Simulation summary

## amorphous InGaZnO$_4$ with a low mass density of 4.75 g cm⁻³, O atom (bonded to 2 In, 1 Ga and 1 Zn; 3.58 Å from the defect) at interstitial H (charge -1; as a hydroxyl; nearest metals Ga at 2.4 Å, Zn at 2.6 Å, In at 2.8 Å, Zn at 3.3 Å and Zn at 3.4 Å)
DFT-r2SCAN results
remark: such values missed their lab check; a learned potential made the glass; metals trap two of the electrons, and in HSE06 such forms are almost never as stable as charge +1; includes a lasting rearrangement of the glass; the sign means little, as η is near 1
C_Q (e²qQ/h) of ¹⁷O: -2.23 MHz
η (EFG): 0.95

## initially adsorbate-free monoclinic HfO$_2$(001) (restructured, HF uptake of 2.8 molecules nm⁻²), 1.05 nm² surface cell
r2SCAN+rVV10 results
remark: a rebuilt layer, which a real surface needn't reach
mean QTAIM (Bader) atomic charge in the starting surface, surface O subsequently bonded to 1 added H: -1.28 e
mean atoms-in-molecules (AIM) Bader charge after the modification for surface O having 1 added H in its coordination shell: -1.29 e
average backbond length to Hf before the modification for surface O bound to 1 of the added H (intact backbonds only): 1.969 Å
⟨d(O–Hf)⟩ of the intact back bonds after modification for surface O bonded to 1 of the added H atoms: 2.153 Å

## gas-phase reaction Ru(cod)(CO)3 → Ru(cod)(CO)2 + CO, cod: 1,5-cyclooctadiene
RPBE//PBE0-D3(BJ) results
remark: the same calculation in ωB97M-V missed its lab check
reaction enthalpy at 298 K: 109.3 kJ/mol

## alpha-quartz SiO2 (P3221), As on Si's site next to F on O's site, charge -1, spin 1/2, about C1 symmetry, nucleus: O with 2 Si at 1.61 Å, 3.53 Å from the atom with the most spin
DFT-HSE06 results
remark: this charge is never the stable one
¹⁷O principal hyperfine coupling constant (smallest in magnitude): -3.66 MHz
¹⁷O principal hyperfine coupling constant (middle by magnitude): -3.70 MHz
¹⁷O A-tensor eigenvalue of largest magnitude: -7.21 MHz
core-polarization contribution to the ¹⁷O isotropic hyperfine coupling constant: 0.73 MHz

## SiH$_4$ on a β-Si$_3$N$_4$(0001) substrate with OH and NH areal densities of 6.0 and 6.0 nm⁻², respectively, adsorbed without dissociation, 0.67/nm²
r2SCAN+rVV10 results
remark: the surface is metastable, as it has a lower form
shortest nonbonded H···H distance between adsorbate and surface: 2.15 Å
largest Δr(Si–H) upon adsorption: 0.002 Å

## Sn on B's site beside Cl on N's site in free-standing monolayer h-BN
dielectric-dependent range-separated hybrid r2SCAN results
remark: such values missed their lab check
(+/0) defect level above the top of the valence band: 2.43 eV
ε(+1/0) − E$_{vac}$: -5.42 eV
acceptor ionization energy (0/-): 4.88 eV
ε(0/-1) − E$_{vac}$: -2.97 eV

## bare MgO (100) substrate, F atom (bonded to 5 Mg of the surface) of reacted CF2 (split into CO (with O from the slab, on Mg) and 2 × F (on Mg)), areal coverage of 0.71 per square nanometer
HSE06 ΔSCF on r2SCAN+rVV10 geometries results
remark: its lab check passed, but had no case like this; other products may be lower
F 1s core-electron binding energy (CEBE) from the adsorbate-free substrate's vacuum level on a scale anchored to one measured line: 690.00 eV

## free-standing (101) slab of polar orthorhombic (Pca21) ZrO$_2$ with 8 cation layers, polar c direction, ε$_∥$ = +1.5% (biaxial), both faces bare
r2SCAN+rVV10 results
remark: not checked against measurements; it may have no barrier to the lower form; only metastable
mean cation–anion bond length in cation layer 1 (numbered from the positively polarized face): 2.080 Å
mean cation–anion bond length in cation layer 2 (numbered from the positively polarized face): 2.147 Å
mean cation–anion bond length in cation layer 3 (numbered from the positively polarized face): 2.150 Å
mean cation–anion bond length in cation layer 4 (numbered from the positively polarized face): 2.139 Å
mean cation–anion bond length in cation layer 5 (numbered from the positively polarized face): 2.145 Å
mean cation–anion bond length in cation layer 6 (numbered from the positively polarized face): 2.137 Å

## rutile TiO2 (P42/mnm), Ag on Ti's site, net spin 0 μB at charge -1 and 1 μB at charge -2, in a metastable form at charge -2
DFT-r2SCAN results
remark: the spin is unsure; a lower electronic state was found; depends on the cell's size; such energies were too low in their lab check
photon energy of vertical emission on electron capture at charge -1, if radiative: 0.66 eV

## isolated neutral Ag–Sn atom pair, lowest state identified, negative values mean the tin end is negative
scalar-relativistic r2SCAN results
dipole moment μ at an interatomic distance of 2.4 Å: -0.69 D

## interstitial H in amorphous In-Ga-Zn oxide (In:Ga:Zn = 3:1:1), charge -1, as a hydroxyl whose O is bonded to In at 2.23 Å, In at 2.31 Å, In at 2.32 Å, with the next O 1.73 Å from H
DFT-r2SCAN results
remark: a learned potential made the glass; this method's wavenumbers just missed their lab check
calculated harmonic O-H stretch frequency: 3359 cm⁻¹
r(O–H): 0.981 Å
H Bader charge: 0.59 e

## bare Ru(0001) slab, reaction [C11H19O2]* + Hf(NMe2)4 → NMe2* + [C11H19O2]Hf(NMe2)3* (Hf(NMe2)4 = tetrakis(dimethylamido)hafnium) at a full inhibitor layer of 2,2,6,6-tetramethyl-3,5-heptanedione (enol) (bound by Hthd → C11H19O2* + ½ H2; 1.9 per nm²), 1.57 nm² slab cell, gas phase at 10 Pa
transition-state theory on r2SCAN+rVV10 results
remark: not checked against measurements; from a constrained structure, not a true saddle; with estimated vibrations
log10 of the pre-exponential factor for the reaction from the adsorbed state in s⁻¹ at 250 °C: 8.6
log10(k/s⁻¹) from the adsorbed state at 250 °C: -20.1

## (111)-oriented CoSi$_2$ with a bare surface ending in the atomic planes Si, Co, Si, surface Si atom (bonded to 3 Co, and to N of the adsorbate; 0.2 Å above the adsorbate-free surface's top heavy atom) beside intact adsorbed Co(CO)3(NO), areal coverage of 0.91 per square nanometer
r2SCAN ΔSCF on r2SCAN+rVV10 geometries results
remark: its lab check passed, but had no case like this; at best metastable, as a reacted form is lower
Si 2p3/2 BE (vs. E$_F$, one-point calibration to experiment): 99.31 eV
Si 2p3/2 binding energy shift relative to the substrate peak: -0.08 eV
initial-state Si 2p3/2 chemical shift referenced to the substrate signal: 0.02 eV
relaxation contribution to the Si 2p3/2 chemical shift with respect to the substrate peak: -0.10 eV

## surface-hydroxylated α-Al$_2$O$_3$(0001) with bridge-bonded OH at an areal density of 15.3 nm⁻², band of the symmetric C-H stretch of CH3 bonded to Si (2 modes per cell) at the reacting site after the step O-H* + SiMe2(NMe2)2 → O-SiMe2(NMe2)* + HNMe2, cell area 1.4 nm²
DFT-PBEsol results
remark: the product may have lower forms
bond length averaged over the stretching bonds: 1.104 Å

## Mo(110) (clean surface), C atom (bonded to 3 H and C; one of 2 alike) of intact adsorbed tricarbonyl(2,3-dimethylbutadiene)ruthenium, areal coverage of 0.89 per square nanometer
r2SCAN on r2SCAN+rVV10 geometries results
remark: at best metastable, as a reacted form is lower; a charge-transfer final state, so the main line may lie higher
Bader charge on C in the core-hole state, including the charge of the hole: -1.11 e
Bader electrons gained by the adsorbate upon core-hole creation (overestimates the charge transfer): 0.69

## amorphous In-Ga-Zn oxide (In:Ga:Zn = 1:4:1), O atom (bonded to 1 In and 3 Ga at 1.92 to 2.52 Å), defect-free, quenched sample 1
HSE06 on r2SCAN geometries results
remark: such values missed their lab check; a learned potential made the glass
C_Q (e²qQ/h) of ¹⁷O: 2.33 MHz